Relaxed structures from a DFT study of Cd on Zn's site at the perfect screw dislocation in ZnTe (F-43m)

They can include metastable forms and reference structures, such as a clean host or a free molecule. Learned potentials proposed many of the starting structures, and made any amorphous part.

The defect in the dipole's cell (CdTe288Zn287, charge -2), relaxed in r2SCAN:
576
Lattice="22.9788 -21.1906 2.1604 22.2197 21.1906 -2.162 0 0 17.2967" pbc="T T T"
Zn 32.449 11.05 -1.024
Te 14.897 10.082 -0.86
Te 29.93 10.227 -0.794
Zn 14.915 7.436 -0.749
Zn 17.399 10.964 -0.686
Te 17.392 13.606 -0.671
Zn 27.392 14.6 -0.672
Te 19.936 6.579 -0.565
Te 27.446 6.67 -0.592
Te 22.416 10.139 -0.603
Zn 24.911 11.042 -0.637
Te 24.9 13.696 -0.582
Zn 19.878 14.515 -0.562
Zn 22.429 7.488 -0.536
Zn 19.966 3.93 -0.381
Te 19.854 17.16 -0.41
Zn 22.327 18.081 -0.376
Te 24.998 3.104 -0.313
Te 22.24 20.723 -0.08
Te 22.647 -0.459 0.049
Zn 36.425 0.343 0.014
Zn 17.644 0.378 0.046
Zn 25.129 0.465 0.037
Te 15.2 -0.552 0.145
Te 30.025 -0.41 0.079
Zn 22.721 -3.101 0.326
Te 6.107 3.161 0.334
Te 27.763 -3.923 0.432
Zn 30.293 -3.059 0.543
Zn 38.758 3.863 0.501
Zn 15.226 -3.169 0.553
Zn 8.556 4.11 0.633
Te 36.283 2.964 0.761
Te 8.597 6.73 0.757
Te 32.824 -7.475 0.854
Zn 12.741 -6.665 0.962
Te 12.736 -4.031 0.966
Zn 33.726 7.484 0.999
Te 11.118 10.15 1.019
Zn 11.131 7.505 1.124
Te 33.712 10.145 1.094
Te 10.22 -7.484 1.248
Zn 35.35 -6.668 1.17
Te 35.356 -4.048 1.169
Te 31.201 6.706 1.349
Zn 13.635 10.989 1.266
Te 13.691 2.949 1.411
Zn 28.665 11.099 1.386
Zn 7.66 -3.08 1.54
Zn 31.22 4.065 1.527
Te 16.169 6.531 1.451
Te 18.66 10.086 1.492
Te 26.172 10.189 1.519
Te 28.665 13.75 1.463
Zn 16.124 14.492 1.478
Zn 37.835 -3.177 1.583
Zn 16.181 3.87 1.638
Te 23.688 6.628 1.639
Zn 18.667 7.436 1.577
Zn 26.181 7.535 1.568
Zn 21.153 10.994 1.559
Te 21.145 13.644 1.594
Zn 23.633 14.554 1.598
Te 5.148 -3.935 1.659
Te 21.238 3.059 1.816
Te 28.734 3.158 1.766
Zn 23.721 3.98 1.818
Te 23.605 17.204 1.755
Te 37.85 -0.566 2.019
Te 7.42 -0.408 1.963
Zn 40.274 0.38 2.08
Zn 2.47 0.474 2.078
Te 18.896 -0.512 2.228
Te 26.39 -0.409 2.241
Zn 13.817 0.319 2.209
Zn 21.352 0.42 2.158
Zn 28.88 0.542 2.243
Zn 24.089 -17.197 2.445
Zn 9.682 0.702 2.437
Te 21.625 -18.129 2.459
Te 23.987 -3.972 2.512
Zn 18.964 -3.153 2.524
Zn 4.838 4.046 2.511
Te 24.067 -14.554 2.629
Zn 26.482 -3.054 2.555
Te 40.081 3.004 2.597
Zn 19.027 -13.75 2.708
Zn 26.549 -13.633 2.689
Te 26.552 -10.991 2.745
Zn 21.52 -10.185 2.717
Te 21.52 -7.536 2.686
Zn 24.011 -6.619 2.669
Te 16.487 -4.064 2.705
Te 16.542 -14.656 2.841
Te 19.031 -11.096 2.796
Te 29.051 -7.439 2.8
Zn 16.499 -6.703 2.819
Te 31.583 -3.899 2.794
Te 9.868 3.261 2.825
Zn 29.048 -10.079 2.876
Zn 14.005 -10.212 3.026
Zn 31.565 -6.541 2.966
Te 14 -7.565 3.088
Te 34.195 -0.464 3.102
Zn 34.932 3.925 3.073
Te 34.988 6.587 3.111
Zn 11.497 -3.084 3.16
Zn 34.138 -3.041 3.281
Te 12.397 6.585 3.345
Zn 32.446 11.047 3.298
Te 36.604 -7.565 3.375
Te 11.638 -0.491 3.433
Zn 8.96 -6.575 3.456
Zn 12.445 3.935 3.459
Zn 29.927 7.581 3.521
Te 14.897 10.083 3.458
Te 29.925 10.228 3.519
Te 8.968 -3.914 3.63
Te 32.468 3.104 3.614
Zn 14.915 7.437 3.573
Zn 17.398 10.966 3.636
Te 17.393 13.608 3.646
Te 27.437 6.672 3.726
Te 22.417 10.135 3.725
Zn 24.91 11.042 3.694
Te 24.901 13.696 3.746
Zn 27.392 14.603 3.655
Te 39.084 -4.065 3.769
Te 19.937 6.574 3.763
Zn 22.43 7.484 3.796
Zn 19.88 14.514 3.758
Zn 41.555 -3.151 3.924
Zn 3.866 -3.071 3.864
Te 17.485 3.002 3.863
Zn 27.459 4.021 3.92
Te 19.857 17.158 3.905
Zn 22.331 18.077 3.943
Te 24.972 3.106 4
Zn 19.969 3.925 3.95
Te 41.485 -0.514 4.241
Te 3.735 -0.424 4.195
Zn 36.419 0.271 4.226
Zn 6.168 0.546 4.183
Te 22.246 20.721 4.226
Te 22.583 -0.473 4.346
Zn 43.938 0.417 4.273
Zn 25.037 0.465 4.313
Zn 17.652 0.375 4.371
Te 15.205 -0.553 4.47
Te 30.087 -0.405 4.477
Te 25.355 -18.082 4.584
Zn 22.703 -3.113 4.645
Zn 20.327 -17.261 4.658
Te 20.221 -4.032 4.699
Te 6.109 3.16 4.659
Te 20.307 -14.612 4.845
Zn 22.789 -13.696 4.803
Te 25.271 -7.493 4.848
Zn 20.247 -6.676 4.844
Te 27.734 -3.945 4.761
Zn 38.736 3.859 4.826
Te 27.814 -14.508 4.853
Te 22.786 -11.05 4.875
Zn 25.276 -10.136 4.898
Zn 27.769 -6.585 4.934
Zn 15.227 -3.171 4.876
Zn 30.234 -3.039 4.866
Zn 15.273 -13.762 5.043
Zn 17.761 -10.227 4.975
Te 17.759 -7.58 4.97
Zn 8.558 4.109 4.958
Zn 30.3 -13.599 5.055
Te 30.309 -10.966 5.064
Te 36.273 2.931 5.063
Te 8.597 6.728 5.082
Te 15.266 -11.105 5.155
Te 32.821 -7.491 5.178
Zn 32.83 -10.131 5.296
Zn 12.741 -6.668 5.285
Te 12.737 -4.034 5.289
Cd 32.728 0.42 5.263
Zn 33.711 7.49 5.322
Te 11.118 10.149 5.346
Te 33.709 10.15 5.419
Zn 35.334 -6.65 5.498
Te 35.328 -4.021 5.501
Zn 11.131 7.505 5.45
Te 10.22 -7.486 5.57
Zn 13.636 10.986 5.585
Te 13.692 2.949 5.735
Zn 31.208 4.094 5.732
Te 31.182 6.73 5.654
Zn 28.667 11.095 5.707
Te 16.169 6.532 5.774
Te 18.658 10.088 5.815
Te 26.175 10.183 5.846
Te 28.667 13.747 5.786
Zn 16.126 14.494 5.795
Zn 37.809 -3.161 5.929
Zn 7.661 -3.079 5.865
Zn 18.666 7.437 5.902
Zn 26.188 7.527 5.899
Zn 21.152 10.996 5.884
Te 21.143 13.646 5.918
Zn 23.631 14.556 5.924
Te 5.149 -3.934 5.986
Zn 16.181 3.871 5.963
Te 23.693 6.622 5.968
Te 21.245 3.055 6.148
Te 28.714 3.135 6.065
Te 23.604 17.206 6.08
Zn 23.732 3.971 6.157
Te 7.422 -0.408 6.288
Te 37.711 -0.554 6.37
Zn 40.167 0.362 6.424
Zn 2.475 0.473 6.394
Zn 28.65 0.479 6.445
Te 26.212 -0.446 6.517
Zn 13.82 0.318 6.533
Zn 21.36 0.417 6.496
Te 18.9 -0.513 6.558
Te 21.61 -18.136 6.785
Zn 24.078 -17.207 6.77
Te 23.953 -3.996 6.836
Zn 9.684 0.701 6.763
Zn 4.837 4.046 6.835
Zn 18.963 -3.155 6.851
Zn 26.443 -3.077 6.877
Te 40.059 2.996 6.922
Te 24.059 -14.564 6.953
Zn 19.019 -13.759 7.033
Zn 26.541 -13.644 7.013
Zn 21.51 -10.197 7.042
Te 21.503 -7.55 7.01
Zn 23.992 -6.637 6.994
Te 16.486 -4.065 7.03
Te 19.022 -11.106 7.12
Te 26.543 -11.003 7.069
Te 29.035 -7.46 7.127
Zn 16.498 -6.705 7.144
Te 31.537 -3.948 7.1
Te 9.87 3.261 7.15
Te 16.532 -14.662 7.166
Zn 29.039 -10.096 7.201
Zn 31.552 -6.582 7.293
Zn 34.918 3.894 7.341
Zn 14.003 -10.212 7.351
Te 13.999 -7.565 7.412
Te 34.975 6.569 7.426
Zn 11.499 -3.085 7.484
Zn 34.051 -3.094 7.615
Zn 32.446 11.052 7.624
Te 36.609 -7.569 7.685
Te 33.968 -0.481 7.716
Te 12.397 6.585 7.67
Zn 8.96 -6.576 7.779
Te 11.641 -0.492 7.756
Te 32.413 3.139 7.847
Zn 12.446 3.934 7.784
Zn 29.926 7.586 7.84
Te 14.896 10.085 7.78
Te 29.926 10.232 7.844
Zn 14.915 7.439 7.896
Te 8.97 -3.915 7.954
Te 22.418 10.136 8.049
Zn 17.397 10.969 7.959
Zn 24.912 11.043 8.017
Te 17.39 13.612 7.968
Zn 27.394 14.599 7.98
Te 39.095 -4.064 8.081
Te 19.939 6.574 8.087
Te 27.446 6.655 8.053
Zn 22.432 7.484 8.12
Te 24.901 13.696 8.07
Zn 19.877 14.518 8.082
Zn 41.566 -3.151 8.24
Zn 3.865 -3.071 8.19
Te 17.487 3.002 8.188
Zn 27.502 3.993 8.246
Te 19.856 17.163 8.229
Te 24.997 3.101 8.337
Zn 19.97 3.925 8.276
Zn 22.329 18.081 8.266
Te 41.51 -0.513 8.523
Te 3.732 -0.424 8.518
Zn 6.166 0.545 8.507
Te 22.241 20.725 8.545
Te 29.818 -0.506 8.606
Zn 36.327 0.334 8.649
Zn 43.956 0.421 8.573
Te 22.589 -0.472 8.694
Zn 17.654 0.375 8.699
Zn 25.053 0.46 8.682
Te 15.207 -0.553 8.796
Te 25.355 -18.083 8.906
Zn 20.311 -17.274 8.984
Te 20.218 -4.033 9.027
Zn 22.699 -3.113 8.977
Te 6.109 3.16 8.983
Zn 22.78 -13.707 9.127
Te 27.694 -3.981 9.082
Zn 38.732 3.86 9.149
Te 20.298 -14.622 9.169
Te 27.813 -14.508 9.177
Te 22.777 -11.061 9.199
Zn 25.266 -10.151 9.222
Te 25.251 -7.512 9.172
Zn 20.244 -6.678 9.172
Zn 15.229 -3.17 9.202
Zn 30.193 -3.07 9.158
Zn 17.757 -10.231 9.3
Te 17.756 -7.583 9.295
Zn 27.745 -6.609 9.259
Zn 32.111 0.684 9.258
Zn 8.558 4.109 9.282
Zn 15.258 -13.77 9.367
Zn 30.299 -13.599 9.38
Te 30.309 -10.967 9.39
Te 36.247 2.966 9.383
Te 8.597 6.729 9.407
Te 15.261 -11.11 9.479
Te 32.825 -7.488 9.507
Zn 32.829 -10.127 9.624
Zn 12.742 -6.665 9.61
Te 12.738 -4.032 9.614
Zn 33.72 7.491 9.64
Te 11.119 10.15 9.671
Te 33.715 10.153 9.742
Zn 35.348 -6.653 9.807
Te 35.344 -4.035 9.804
Zn 11.131 7.506 9.775
Te 10.22 -7.483 9.896
Zn 13.637 10.99 9.908
Te 31.193 6.734 9.965
Zn 28.671 11.091 10.035
Te 13.693 2.949 10.06
Zn 31.256 4.088 10.079
Te 16.17 6.533 10.098
Te 18.658 10.089 10.137
Te 28.668 13.744 10.114
Zn 16.124 14.5 10.117
Zn 7.661 -3.08 10.19
Zn 37.821 -3.138 10.229
Zn 18.667 7.438 10.224
Zn 26.194 7.527 10.214
Te 26.177 10.183 10.169
Zn 21.152 10.997 10.207
Te 21.143 13.648 10.24
Zn 23.631 14.557 10.247
Te 5.15 -3.936 10.309
Zn 16.183 3.871 10.287
Te 23.698 6.623 10.292
Te 28.778 3.093 10.389
Te 23.603 17.208 10.402
Te 21.249 3.057 10.474
Zn 23.736 3.972 10.476
Te 7.423 -0.409 10.612
Te 37.812 -0.538 10.657
Zn 40.243 0.371 10.709
Zn 2.472 0.475 10.717
Zn 21.359 0.42 10.832
Zn 28.784 0.416 10.814
Te 18.901 -0.511 10.889
Te 26.282 -0.435 10.874
Zn 13.823 0.318 10.858
Te 21.613 -18.134 11.105
Zn 24.079 -17.204 11.093
Zn 9.685 0.7 11.087
Te 23.96 -3.991 11.164
Zn 18.965 -3.153 11.179
Zn 26.448 -3.064 11.203
Te 40.074 3.004 11.237
Zn 4.838 4.048 11.159
Te 24.062 -14.56 11.276
Zn 26.544 -13.638 11.338
Te 21.507 -7.546 11.336
Zn 23.997 -6.632 11.32
Zn 19.019 -13.757 11.356
Te 19.024 -11.103 11.444
Te 26.547 -10.996 11.393
Zn 21.512 -10.193 11.367
Te 29.047 -7.447 11.447
Te 16.488 -4.062 11.356
Te 31.568 -3.9 11.4
Te 16.532 -14.658 11.488
Zn 29.044 -10.084 11.526
Zn 16.5 -6.702 11.469
Te 9.87 3.26 11.474
Zn 31.558 -6.535 11.608
Zn 32.18 0.835 11.594
Zn 14.006 -10.207 11.674
Te 14.001 -7.561 11.737
Zn 35.026 3.947 11.676
Zn 11.499 -3.085 11.809
Te 35.01 6.613 11.751
Zn 32.45 11.048 11.946
Te 36.609 -7.567 12.009
Zn 34.116 -3.094 11.951
Te 34.324 -0.556 12.004
Te 12.397 6.585 11.994
Zn 8.96 -6.576 12.105
Te 11.643 -0.492 12.08
Zn 12.444 3.935 12.107
Te 14.896 10.085 12.104
Zn 14.914 7.439 12.219
Zn 29.943 7.568 12.163
Te 29.933 10.219 12.171
Te 8.969 -3.914 12.28
Te 32.501 3.359 12.264
Zn 17.397 10.969 12.281
Zn 24.912 11.042 12.34
Te 17.391 13.611 12.289
Zn 27.392 14.599 12.304
Te 39.095 -4.057 12.396
Te 19.939 6.577 12.411
Te 27.455 6.655 12.369
Zn 22.433 7.486 12.441
Te 22.417 10.137 12.373
Te 24.899 13.696 12.394
Zn 19.877 14.52 12.405
Zn 3.865 -3.071 12.513
Te 17.488 3.004 12.513
Zn 27.508 3.995 12.512
Zn 41.564 -3.144 12.564
Zn 19.971 3.928 12.6
Te 19.858 17.165 12.551
Zn 22.331 18.083 12.59
Te 25.007 3.103 12.655
Te 3.732 -0.423 12.839
Zn 6.166 0.546 12.829
Te 41.519 -0.504 12.853
Zn 43.965 0.426 12.903
Te 22.25 20.728 12.872
Te 22.608 -0.466 13.025
Te 30.141 -0.339 13.003
Zn 36.492 0.284 13.033
Zn 17.656 0.378 13.029
Zn 25.073 0.462 13.003
Te 15.209 -0.551 13.123
Te 25.355 -18.081 13.229
Zn 20.319 -17.259 13.304
Zn 22.71 -3.107 13.303
Te 6.109 3.161 13.306
Te 20.228 -4.025 13.354
Te 27.764 -3.914 13.394
Te 20.308 -14.608 13.492
Te 27.815 -14.506 13.501
Zn 22.79 -13.691 13.451
Te 22.791 -11.044 13.523
Zn 25.281 -10.125 13.545
Te 25.282 -7.48 13.494
Zn 20.253 -6.669 13.497
Zn 15.23 -3.169 13.527
Zn 30.268 -2.954 13.453
Zn 38.77 3.875 13.475
Zn 17.771 -10.217 13.625
Te 17.765 -7.571 13.62
Zn 27.78 -6.556 13.575
Zn 8.557 4.109 13.605
Zn 15.288 -13.738 13.691
Zn 30.3 -13.596 13.704
Te 30.311 -10.962 13.713
Te 36.308 2.952 13.709
Te 8.597 6.729 13.73
Te 15.275 -11.086 13.804
Te 32.827 -7.477 13.824
Zn 32.829 -10.117 13.945
Zn 12.743 -6.666 13.935
Te 12.739 -4.032 13.939
Zn 33.731 7.493 13.968
Te 11.118 10.152 13.993
Zn 11.13 7.507 14.098
Te 33.716 10.153 14.069
Te 10.222 -7.486 14.22
Zn 35.359 -6.677 14.153
Te 35.365 -4.066 14.156
Zn 13.64 10.975 14.24
Te 31.196 6.742 14.325
Te 13.69 2.95 14.382
Zn 31.199 4.102 14.445
Te 16.167 6.535 14.422
Zn 28.673 11.086 14.358
Te 28.668 13.74 14.436
Zn 16.134 14.48 14.449
Zn 7.658 -3.08 14.514
Zn 18.664 7.441 14.546
Zn 26.197 7.523 14.533
Te 18.656 10.092 14.461
Te 26.179 10.179 14.49
Zn 21.149 11 14.529
Te 5.147 -3.936 14.635
Zn 37.836 -3.171 14.565
Zn 16.179 3.874 14.608
Te 23.699 6.625 14.614
Te 21.14 13.65 14.565
Zn 23.628 14.558 14.571
Te 28.736 3.155 14.723
Te 23.599 17.209 14.729
Te 21.254 3.059 14.796
Zn 23.742 3.975 14.792
Te 7.415 -0.409 14.938
Zn 2.478 0.477 15.041
Te 37.882 -0.571 15.059
Zn 40.295 0.379 15.064
Zn 28.827 0.512 15.081
Te 18.913 -0.507 15.216
Te 26.353 -0.415 15.188
Zn 13.814 0.319 15.18
Zn 21.376 0.422 15.162
Te 21.618 -18.128 15.426
Zn 24.084 -17.197 15.415
Zn 9.676 0.701 15.413
Te 23.99 -3.973 15.486
Zn 18.969 -3.149 15.504
Zn 26.486 -3.054 15.516
Zn 4.839 4.051 15.482
Te 24.066 -14.553 15.6
Zn 24.013 -6.617 15.641
Te 40.093 3.007 15.569
Zn 19.033 -13.745 15.682
Zn 26.548 -13.631 15.661
Te 26.553 -10.987 15.716
Zn 21.523 -10.181 15.69
Te 21.522 -7.534 15.659
Te 16.491 -4.06 15.681
Te 31.576 -3.887 15.73
Te 16.548 -14.646 15.812
Te 19.035 -11.092 15.769
Zn 29.048 -10.072 15.847
Te 29.055 -7.431 15.768
Zn 16.502 -6.699 15.794
Te 9.868 3.26 15.798
Zn 31.57 -6.531 15.93
Zn 14.009 -10.205 16.001
Zn 35.054 3.902 15.973
Te 14.003 -7.559 16.063
Zn 11.496 -3.085 16.132
Te 34.303 -0.51 16.088
Te 34.994 6.574 16.077
Te 36.618 -7.584 16.348
Zn 34.106 -3.093 16.268
Te 12.397 6.584 16.317
Zn 8.96 -6.577 16.428
Te 11.636 -0.492 16.403
Zn 12.444 3.934 16.432
Zn 29.935 7.58 16.512
Te 8.968 -3.916 16.602
Te 32.485 3.254 16.584
Te 39.11 -4.079 16.732
Zn 3.862 -3.069 16.838
Te 17.483 3.005 16.832
Zn 41.575 -3.153 16.893
Zn 27.481 4.018 16.877
Zn 32.304 0.694 16.978
Te 41.549 -0.513 17.198
Te 3.726 -0.422 17.169
Zn 43.987 0.427 17.236
Zn 6.16 0.546 17.157
Te 25.358 -18.078 17.552
Zn 20.336 -17.255 17.632
Te 20.237 -4.022 17.674
Te 20.315 -14.605 17.818
Te 27.816 -14.503 17.824
Zn 22.795 -13.688 17.776
Te 22.794 -11.041 17.848
Te 25.283 -7.48 17.819
Zn 20.256 -6.668 17.819
Zn 17.767 -10.222 17.948
Zn 25.284 -10.125 17.87
Te 17.767 -7.575 17.943
Zn 27.781 -6.567 17.902
Zn 15.278 -13.759 18.015
Zn 30.301 -13.593 18.027
Te 30.311 -10.959 18.035
Te 15.27 -11.102 18.128
Zn 32.83 -10.118 18.268
